Calculated properties

bare W(110), surface W atom (bonded to 10 W, and to N and C of the adsorbate; 0.1 Å above the adsorbate-free surface's top heavy atom) beside reacted SiH2(NEt2)2 (split into C8H21N2Si (on W) and H (on W)), coverage 0.67 per nm² | r2SCAN ΔSCF on r2SCAN+rVV10 geometries (remark: its lab check passed, but had no case like this; other products may be lower) | W 4f7/2 BE (vs. EF, one-point calibration to experiment): 31.42 eV | binding energy offset of the tungsten 4f7/2 photoemission peak from the substrate's own peak: 0.03 eV | initial-state contribution to the W 4f7/2 core-level shift relative to the substrate peak: 0.15 eV | final-state term of ΔEB(W 4f7/2) relative to the substrate peak: -0.12 eV